DFT results

With PET-MAD-S 1.6 (machine-learned potential), we obtain for monoclinic HfTiV<sub>3</sub>Mo<sub>2</sub> intermetallic (C2/m, no. 12) a bulk modulus B of 152 GPa.

With GGA-PBEsol, we obtain for monoclinic LuSc<sub>3</sub>Ge<sub>4</sub> (lutetium scandium germanide) (Cm, no. 8) a bulk modulus B of 97 GPa.

Calculations on rhombohedral YGaSe<sub>2</sub> (yttrium gallium selenide) (R-3m, no. 166) with PET-OMat-S (machine-learned potential) yield a bulk modulus B of 38 GPa.

Calculations on tetragonal Hf<sub>4</sub>Ru<sub>3</sub>Ir intermetallic (I4/mmm, no. 139) with PET-OMAD-S (machine-learned potential) yield a bulk modulus B of 199 GPa.

With GGA-PBEsol, we obtain for monoclinic MgZn<sub>3</sub>La<sub>4</sub>Sn<sub>4</sub> intermetallic (C2/m, no. 12) (remark: doubtful: it relaxed to a cell whose proportions differ from the given one's by over 8%) a bulk modulus B of 59 GPa.

Calculations on monoclinic GaVO<sub>4</sub> (gallium vanadate) (C2/m, no. 12) with GGA-PBEsol yield a bulk modulus B of 159 GPa.

With PET-MAD-S 1.6 (machine-learned potential), we obtain for monoclinic Hf<sub>2</sub>ZnSi (hafnium zinc silicide) (P2<sub>1</sub>/m, no. 11) a bulk modulus B of 126 GPa.

Calculations on monoclinic Cd<sub>6</sub>TeS<sub>4</sub>Se (Cm, no. 8) with PET-OMat-S (machine-learned potential) yield a bulk modulus B of 48 GPa.

Calculations on monoclinic Hf<sub>3</sub>ZnGa<sub>3</sub> intermetallic (C2/m, no. 12) with PET-OMat-S (machine-learned potential) yield a bulk modulus B of 117 GPa.

Calculations on tetragonal ZnAu<sub>2</sub>At<sub>4</sub> (I-42m, no. 121) with GGA-PBEsol yield a bulk modulus B of 18 GPa.

Calculations on hexagonal Mg<sub>3</sub>Y<sub>3</sub>RhPd<sub>2</sub> intermetallic (P-62m, no. 189) with GGA-PBEsol yield a bulk modulus B of 80 GPa.

Calculations on rhombohedral Ti<sub>3</sub>In<sub>2</sub> intermetallic (R-3m, no. 166) with GGA-PBEsol yield a bulk modulus B of 109 GPa.

With MACE-MPA-0 (machine-learned potential), we obtain for rhombohedral Mg<sub>2</sub>NiPdO<sub>6</sub> (magnesium nickel palladium oxide) (R3, no. 146) a bulk modulus B of 126 GPa.

Calculations on tetragonal Ni<sub>2</sub>IrGe<sub>2</sub>Si (P4mm, no. 99) with MACE-MPA-0 (machine-learned potential) yield a bulk modulus B of 134 GPa.

With MACE-MPA-0 (machine-learned potential), we obtain for Rh8Co (I4/mmm) (remark: not the ground state) a bulk modulus B of 278 GPa.

With WC, we obtain for chalcopyrite SnCdSb<sub>2</sub> a bulk modulus B of 43 GPa.